Simulation summary

At the vdW-DF3-opt2 level, Rb2PbBr2I2 (I4/mmm) shows a volume of 44.3 Å³/atom.
According to GGA-PBEsol, Co3Ni3GeSi5 (Pmm2) (-1.5% biaxial strain in the (001) plane, other dimensions held) has a net magnetic moment of 0.10 μB/atom.
According to HSE06, Pb2I3Br (P-3m1) has a formation energy of -0.61 eV/atom.
According to HISS, ZrPd6Ga (Amm2) (+0.5% biaxial strain in the (001) plane) has a density of states within about 0.4 eV of the Fermi level of 0.185 states/eV per atom.